[a mean-field microkinetic model on RPBE//rev-vdW-DF2 (worse than guessing on published processes)] thermal ALD of ruthenium films on Ru(0001) from RuO4, with CH3OH as the second reactant, doses: 10 Pa for 2 s then 100 Pa for 10 s, with 5 s purges (remark: this model missed its lab check; no growth of Ru, with solid RuO2 favoured; that may be false, as this functional puts deposition too far uphill): net Ru growth per cycle (200 °C) = 0.00 atoms/nm², net Ru growth per cycle (300 °C) = 0.00 atoms/nm²